Computed values

- YAgCdCl6 (space group P-31c): r²SCAN+rVV10 mean Bader basin volume (Ag) 19.7 Å³, mean Bader basin volume (Y) 13.9 Å³, mean Bader basin volume (Cd) 15.7 Å³, mean Bader basin volume (Cl) 29.8 Å³
- ScMg₂ZrCu₂Au₂ (space group #115): r²SCAN mean Bader basin volume (Sc) 11.2 Å³, mean Bader basin volume (Mg) 5.8 Å³, mean Bader basin volume (Zr) 14.4 Å³, mean Bader basin volume (Cu) 20.6 Å³, mean Bader basin volume (Au) 30.2 Å³